We ran DFT-PBEsol on the (010) face of aluminium niobate (AlNbO4) in Pbcn, no. 60 (t_film = 16.9 Å) and found that its surface energy is 1.19 J/m2. We ran DFT-PBEsol on the (100) face of In3PAs2 in Imm2, no. 44 (t_film = 8.5 Å) and found that its surface energy is 0.57 J/m2. We ran DFT (LDA) on the (11-20) face of wurtzite indium(III) antimonide in P63mc, no. 186 (t_film = 9.4 Å) (remark: doubtful: it includes the strain energy of another functional's geometry) and found that its surface energy is 0.47 J/m2. When the (010) face of WMn in Cmm2, no. 35 (t_film = 6.4 Å) is calculated with DFT-PBEsol, the surface energy is 3.20 J/m2. We ran PET-OMat-S (machine-learned potential) on the (110) face of KNaH2 in P4/mmm, no. 123 (t_film = 15.4 Å) and found that its surface energy is 0.08 J/m2. When the (10-10) face of aluminum nitride (AlN) (t_film = 5.4 Å) is calculated with DFT-PBEsol, the surface energy is 2.18 J/m2. We ran PET-OMat-S (machine-learned potential) on the (010) surface of Al3P2As in Imm2 (11.8 Å film) and found that its surface energy is 0.89 J/m2. When the (111) surface of L12 NbZn3 in Pm-3m (6.8 Å film) is calculated with PET-OMat-S (machine-learned potential), the surface energy is 1.73 J/m2. We ran DFT-PBE on the (10-11) surface of hexagonal GeSb2Te4 in R-3m (7.5 Å film) and found that its surface energy is 0.20 J/m2. In the lab, SiO2 (amorphous) shows a mean surface energy of 0.26 J/m² (296 K, total surface energy (enthalpy), heat of solution). We ran PET-MAD-S 1.6 (machine-learned potential) on the (110) face of stishovite (silicon dioxide) in P42/mnm, no. 136 (t_film = 12.0 Å) and found that its surface energy is 1.33 J/m2. When In (I4/mmm) is measured, the mean surface energy is 0.63 J/m² (generally measured just below melting point). We ran DFT-PBEsol on the (110) surface of In in Im-3m (15.8 Å film) and found that its surface energy is 0.44 J/m2. When the (100) face of lautite (CuAsS) (t_film = 16.8 Å) is calculated with DFT-r2SCAN (remark: doubtful: it includes the strain energy of another functional's geometry), the surface energy is 0.47 J/m2. In the lab, InP (F-43m) shows a surface energy of 0.86 J/m² ((110) face, fracture surface energy). We ran revPBE on the (110) face of rock salt indium(III) phosphide (t_film = 9.7 Å) and found that its surface energy is 0.52 J/m2. We ran DFT (LDA) on the (010) face of InGaAlAs3 in Imm2, no. 44 (t_film = 4.1 Å) (remark: doubtful: it includes the strain energy of another functional's geometry) and found that its surface energy is 0.65 J/m2. We ran rev-vdW-DF2 on the (100) face of BaCdSbF in P4/nmm, no. 129 (t_film = 7.0 Å) (remark: doubtful: it includes the strain energy of another functional's geometry) and found that its surface energy is 0.64 J/m2. We ran MACE-MPA-0 (machine-learned potential) on the (110) face of VCoSi in F-43m, no. 216 (t_film = 11.5 Å) and found that its surface energy is 2.06 J/m2. We ran TPSS on the (11-20) face of CuPt-ordered Ga2PAs (t_film = 11.8 Å) (remark: doubtful: it includes the strain energy of another functional's geometry) and found that its surface energy is 0.62 J/m2. We ran DFT-r2SCAN on the (11-20) surface of rhombohedral Sb in R-3m (4.4 Å film) (remark: doubtful: it includes the strain energy of another functional's geometry) and found that its surface energy is 0.28 J/m2. When the (010) surface of Cd3SSe2 in Imm2 (19.1 Å film) is calculated with Stillinger-Weber (force field), the surface energy is 0.80 J/m2. We ran DFT-r2SCAN on the (100) face of ThRu2Ge2 in I4/mmm, no. 139 (t_film = 4.2 Å) and found that its surface energy is 1.75 J/m2. We ran DFT-PBEsol on the (10-10) face of TiMoN2 in P-3m1, no. 164 (t_film = 4.9 Å) and found that its surface energy is 2.13 J/m2. We ran DFT-PBEsol on the (100) face of Cd3SeS2 in Imm2, no. 44 (t_film = 6.3 Å) and found that its surface energy is 0.43 J/m2. We ran DFT-PBE on the (100) face of MnP-type platinum monogermanide (t_film = 5.7 Å) (remark: doubtful: it includes the strain energy of another functional's geometry) and found that its surface energy is 1.21 J/m2. We ran DFT (LDA) on the (10-10) face of 6H-zinc(II) sulfide (t_film = 7.7 Å) and found that its surface energy is 1.02 J/m2. We ran DFT (LDA) on the (100) face of SnSiO4 in P-421m, no. 113 (t_film = 9.1 Å) (remark: doubtful: it includes the strain energy of another functional's geometry) and found that its surface energy is 1.43 J/m2. When the (010) surface of GeSi4C in Cm (3.6 Å film) is calculated with DFT-PBE, the surface energy is 0.91 J/m2. We ran LDA (VWN) on the (100) face of PtAu5 in C2/m, no. 12 (t_film = 21.2 Å) (remark: doubtful: it includes the strain energy of another functional's geometry) and found that its surface energy is 1.30 J/m2. When the (10-11) face of trigonal tellurium (t_film = 8.4 Å) is calculated with revTPSS (remark: doubtful: it includes the strain energy of another functional's geometry), the surface energy is 0.46 J/m2. When the (100) face of RuIr in C2/m, no. 12 (t_film = 8.8 Å) is calculated with DFT-r2SCAN (remark: doubtful: it includes the strain energy of another functional's geometry), the surface energy is 2.63 J/m2. When the (010) face of AgAl3 in R-3m, no. 166 (t_film = 5.8 Å) is calculated with EAM (force field), the surface energy is 1.07 J/m2. We ran AM05 on the (10-10) surface of NiCuSb2 in P-3m1 (7.0 Å film) and found that its surface energy is 0.93 J/m2. We ran DFT-PBE on the (110) surface of B2 CoFe in Pm-3m (12.1 Å film) and found that its surface energy is 2.30 J/m2.